Simulation summary

magnesium oxide (MgO), native oxygen interstitial, total spin moment of 1 μB in the +1 charge state and 0 μB in the 0 charge state | DD-r2SCAN (remark: such values missed their lab check) | Franck–Condon relaxation energy in charge state +1 after a vertical transition from charge state 0 1.37 eV | Huang–Rhys factor on the q = +1 potential energy surface, starting from the q = 0 structure 27 | effective phonon energy ħΩ in charge state +1, along the +1/0 configuration coordinate 42 meV | Franck–Condon relaxation energy in charge state 0 after a vertical transition from charge state +1 1.79 eV | Huang–Rhys factor on the q = 0 potential energy surface, starting from the q = +1 structure 24 | effective phonon energy ħΩ in charge state 0, along the +1/0 configuration coordinate 70 meV
pre-reaction complex of the gas-phase protolysis AlH(CH3)(NH2) + NH3 → AlH(NH2)2 + CH4, multiplicity: singlet | PW6B95-D3(BJ)//ωB97X-D3(BJ) (remark: not checked against measurements) | enthalpy relative to the separated reactants at 298 K -84.5 kJ/mol
reaction ScCp3* → Sc(cyclo[CCHCHCHCH])Cp2* + H* on Al/Sc-terminated Al3Sc(111) precovered with 2.5 (Cp) per nm², cell cross-section 2.03 nm^2 | RPBE//rev-vdW-DF2 (remark: the surface itself rearranges; any barrier to entering the layer is left out; only an estimate, as no saddle converged) | transition-state energy relative to the gas-phase reactant 1.87 eV
the aqueous cleavage of the Si-N bond of Si(OSiH3)3-NHSiH3 (a cluster model of silicon oxynitride) by two HF, 3 further explicit waters, etchant at 1 mol/L, its parts already together, associative path | r2SCAN-D4/SMD//B3LYP-D4 (remark: this method missed its lab check; the change with temperature is unreliable; ωB97M-V's Si-N barriers are far below those from measured etch rates) | log10 of the Eyring rate constant per bond (s⁻¹) at 80 °C and 1 M preassociated etchant 4.1
gas-phase ligand exchange Mo(CH2CHCH2)Cp(CO)2 + SiH3N(CH3)2 → Mo(N(CH3)2)Cp(CO)2 + SiH3CH2CHCH2 | ωB97M-V//ωB97X-D3(BJ) | κ_Eckart (highest TS, 100 °C) 1 | κ_Eckart (highest TS, 200 °C) 1 | κ_Eckart (highest TS, 300 °C) 1 | κ_Eckart (highest TS, 400 °C) 1
cyclo[C(CH2)CHCHCHCH] adsorbed on Rh(100) | optB88-vdW//rev-vdW-DF2 (remark: the same calculation in rev-vdW-DF2 missed its lab check) | adsorption energy, with more negative values meaning stronger binding -3.90 eV | formation energy relative to CH4(g) and H2(g) 3.87 eV
the gas-phase dissociative ionization e⁻ + NiCp(OH) → NiCp⁺ + OH + 2 e⁻ | CCSD(T)//ωB97X-D3(BJ) (remark: not checked against measurements) | thermochemical threshold E_th(0 K) 11.03 eV
OH/H2O-terminated AlN(0001) (3:1, one adsorbate on each top Al atom), N atom (in C8H26HfN4; bonded to 2 C and Hf; one of 2 alike) of reacted Hf(NMe2)4 (turned into C8H26HfN4 (with H2 from the slab, on O)), adsorption density 1.00 nm⁻² | HSE06 ΔSCF on r2SCAN+rVV10 geometries (remark: its lab check passed, but had no case like this; the slab has an unscreened polarization field; the surface is metastable, as it has a lower form; the slab's own field lowers the top's lines by roughly 0.55 eV against the substrate's; other products may be lower) | N 1s binding energy (referenced to the vacuum level of the adsorbate-free surface, calibrated to one measured line) 403.73 eV | N 1s binding energy shift relative to the substrate peak 1.83 eV
iridium (100) substrate carrying an adsorbed layer of atomic fluorine, cell cross-section 1.19 nm^2 | optB88-vdW//rev-vdW-DF2 (remark: a forced packing, past saturation) | mean reaction energy per adsorbate for forming the adlayer from F2(g), at 23.5 nm⁻² -1.34 eV
α-quartz SiO2 (space group #154), magnesium-for-silicon substitution next to sodium at an interstitial site, charge 0, spin 1/2, about C1 symmetry, nucleus: Si with 4 O at 1.60 to 1.64 Å, 1.64 Å from the atom with the most spin | r2SCAN on HSE06 geometries | Voronoi atomic spin population ρ -0.001 electrons
monoclinic HfO2 (space group P21/c), Sn on Hf's site next to interstitial H, net spin 1 μB at charge 0 and 0 μB at charge -1, in a metastable form at charge -1 | DD-r2SCAN (remark: one charge is never the lowest (negative U); such values missed their lab check) | full width at half maximum of the emission band at 0 K for electron capture at charge 0 0.57 eV
amorphous multicomponent oxide with In, Ga and Zn cations in a mole ratio of 1:1:2, Zn atom (bonded to 5 O; 3.55 Å from the defect) at an O vacancy (charge 0; the missing O was bonded to 2 In, 1 Ga and 1 Zn; nearest metals Ga at 1.6 Å, In at 1.9 Å, Zn at 2.3 Å, In at 2.7 Å and Ga at 3.0 Å) | LAK on r2SCAN geometries (remark: such values missed their lab check; a learned potential made the glass; includes a lasting rearrangement of the glass) | ⁶⁷Zn quadrupole coupling constant (C_Q) 17.4 MHz
Li in place of Al at the 180° domain wall on (10-10) in wurtzite AlN, the zigzag inversion boundary IDB*, charge -2, one defect per 185 Å² of wall, wall moving held flat | HSE06 on r2SCAN+rVV10 geometries (remark: not checked against measurements) | domain-wall motion barrier without the defect, for the same wall area 5.947 eV
one F atom on a free-standing graphene sheet with a double-vacancy defect | HSE06-D3(BJ) on r2SCAN+rVV10 geometries (remark: barely checked against measurements) | E_b (most stable site, vs. free atom, positive when bound) 2.45 eV | deepest-site binding energy relative to ½ F2 (negative if favourable) -1.69 eV | energy of the most stable site referenced to the pristine-sheet adatom -1.21 eV
4H-SiC (space group P63mc), O on C's site next to Ti on Si's site, 4H polytype, charge +2, on the C site with 4 Si at 1.88 to 1.90 Å and the Si site with 4 C at 1.88 to 1.89 Å | r2SCAN meta-GGA (remark: such values missed their lab check) | Si 2p core-electron binding energy shift ΔCEBE referenced to defect-free bulk (initial-state model, mean of 2 atoms at a distance of 3.3 Å from the defect centre) 0.77 eV | C 1s core-electron binding energy shift ΔCEBE referenced to defect-free bulk (initial-state model, mean of 2 atoms at a distance of 3.6 Å from the defect centre) 0.94 eV | C 1s core-electron binding energy shift ΔCEBE referenced to defect-free bulk (initial-state model, mean of 2 atoms at a distance of 3.8 Å from the defect centre) 0.89 eV
atomic H adsorbed on Al-terminated θ-CuAl2(001) precovered with 3.8 (Cp) per nm², cell cross-section 1.83 nm^2 | rev-vdW-DF2 (remark: this method missed its lab check on clean surfaces; the surface itself rearranges; the search may have missed a lower arrangement of the layer; the clean surface's cell may differ in width) | E_ads − E_ads(clean surface), positive if weaker -0.14 eV
amorphous multicomponent oxide with In, Ga and Zn cations in a mole ratio of 1:4:1, O atom (bonded to 1 In and 2 Ga; 3.04 Å from the defect) at interstitial H (charge -1; as a hydroxyl; nearest metals Ga at 2.5 Å, In at 2.7 Å, In at 2.8 Å, In at 3.2 Å and Ga at 3.2 Å) | HSE06 on r2SCAN geometries (remark: such values missed their lab check; a learned potential made the glass; metals trap two of the electrons, and in HSE06 such forms are almost never as stable as charge +1) | ¹⁷O quadrupolar coupling constant C_Q 6.03 MHz
zircon-type HfSiO4, titanium-for-hafnium substitution next to a silicon monovacancy, charge -3, spin 1/2, about Cs symmetry, nucleus: Hf with 8 O at 1.97 to 2.40 Å, 2.12 Å from the atom with the most spin | HSE06 hybrid DFT (remark: the isotropic part lacks core polarization) | smallest-magnitude principal value of the ¹⁷⁷Hf hyperfine tensor -0.81 MHz | principal component of A(¹⁷⁷Hf) with the second-largest magnitude -1.65 MHz | principal component of A(¹⁷⁷Hf) with the largest absolute value 3.14 MHz
the second transition state in the aqueous cleavage of the Sc-N bond of Sc(OH)F(H2O)-NHSc(OH)2(H2O) (a cluster model of ScN) by HCl, 3 further explicit waters, etchant at 1 mol/L, its parts already together, a path on which the metal first binds the new group; at this point: Sc-N breaks and H transfer | ωB97M-V/SMD//B3LYP-D4 | Wiberg index of the scissile Sc–N bond to the leaving group 0.12 | partial charge on the central Sc from IAO population analysis 1.32 e | IAO charge on the leaving N -1.01 e
non-crystalline In-Ga oxide of metal composition In:Ga = 2:1, In atom (bonded to 6 O at 2.06 to 2.23 Å), pristine, quenched model 3 | HSE06 on r2SCAN geometries (remark: such values missed their lab check, which had only other elements; a learned potential made the glass) | C_Q (e²qQ/h) of ¹¹⁵In -178 MHz
bare θ-TaN(0001), ending in Ta, surface Ta atom (bonded to 3 N, and to Si and Cl of the adsorbate; level with the adsorbate-free surface's top heavy atom) beside reacted SiMe3Cl (split into C2H6Si (on Ta), CH3 (on Ta) and Cl (on Ta)), adsorption density 1.12 nm⁻² | PBEsol ΔSCF on r2SCAN+rVV10 geometries (remark: its lab check passed, but had no case like this; the surface is metastable, as it has a lower form; its calibration, in a metal, may not carry over; other products may be lower) | Ta 4f7/2 BE (vs. E_F, one-point calibration to experiment) 22.64 eV
near-interface Ti_Si in the SiO2/Si3N4 system, 1.1 Å from interface 2 in a-SiO2, coordinated by 1 N and 3 O | r2SCAN meta-GGA (remark: one site in one model; the same calculation in HSE06 missed its lab check) | ε(0/-1) − E_VBM, a-Si3N4 2.42 eV
the gas-phase oxidative addition Pt(CH3)2(CO)2 + SiH2Cl2 → PtH(SiHCl2)(CH3)2(CO)2 | PW6B95-D3(BJ)//ωB97X-D3(BJ) (remark: the same calculation in ωB97M-V missed its lab check on activation energies) | 298 K activation enthalpy for the singlet channel measured from the separated-reactant asymptote 77.9 kJ/mol
one Hf atom on free-standing monolayer 1H-WSe2 with a vacancy of one W and three of its Se neighbours (cut from the upper face), where it lands from above, in a periodic sheet of 77 atoms | r2SCAN+rVV10 | HOMO energy relative to the vacuum level on the atom's side -5.38 eV | LUMO energy relative to the vacuum level on the atom's side -5.15 eV